Calculated properties

antifluorite Na2Te (110) surface, 12.9 Å film by revPBE+D3(BJ) (remark: doubtful: it includes the strain energy of another functional's geometry) => γ_surf 0.47 J/m²
CoNiSi4 (P4/nmm), (100) surface, 7.5 Å film by r2SCAN meta-GGA (remark: doubtful: it includes the strain energy of another functional's geometry) => γ_surf 1.69 J/m²
hcp Re (11-20) surface (P63/mmc), 5.5 Å film by EAM (force field) => γ_surf 2.93 J/m²
MnSi4Ta (100) surface (C2/m), 3.9 Å film by DFT (PBE) => γ_surf 1.76 J/m²
LaOSbZn (100) surface (P4/nmm), 6.3 Å film by PET-OMat-S+D3(BJ) (machine-learned potential) => γ_surf 0.94 J/m²
ILi (110) surface (Fm-3m), 8.5 Å film by r2SCAN meta-GGA => γ_surf 0.19 J/m²
Fe3NiP2 (Pmn21), (100) surface, 3.5 Å film by PET-OMat-S (machine-learned potential) => γ_surf 1.82 J/m²
GeSiO4 (C2221), (110) surface, 5.1 Å film by optB88-vdW (remark: doubtful: it includes the strain energy of another functional's geometry) => γ_surf 0.68 J/m²
wurtzite CdO (10-10) surface, 6.3 Å film by PBE+D3(BJ) (remark: doubtful: it includes the strain energy of another functional's geometry) => γ_surf 1.03 J/m²; vs measured: CdO (Fm-3m): mean surface energy = 0.5 J/m² (rough surface enthalpy from heat of dissolution of powder, heat of solution calorimetry)
fcc HNi (001) surface, 7.4 Å film by PW91 (remark: doubtful: it includes the strain energy of another functional's geometry) => γ_surf 1.21 J/m²
wolframite-type ScTaO4 (P2/c), (001) surface, 7.7 Å film by RPBE (remark: doubtful: it includes the strain energy of another functional's geometry) => γ_surf 1.19 J/m²
O2Rh (100) surface (P42/mnm), 8.9 Å film by DFT-LDA (remark: doubtful: it includes the strain energy of another functional's geometry) => γ_surf 2.08 J/m²
InN3Sc2 (100) surface (C2/m), 14.4 Å film by DFT (PBE) (remark: doubtful: it includes the strain energy of another functional's geometry) => γ_surf 1.91 J/m²
rock-salt CTa (001) surface (Fm-3m), 4.5 Å film by DFT-LDA => γ_surf 2.25 J/m²; vs measured: CTa (phase not stated): mean surface energy = 1.29 J/m² (1373 K)
TaW2 (001) surface (Fmmm), 20.4 Å film by DFT (PBE) => γ_surf 3.16 J/m²
AsTa (100) surface (I41md), 8.6 Å film by DFT (PBE) (remark: doubtful: it includes the strain energy of another functional's geometry) => γ_surf 2.24 J/m²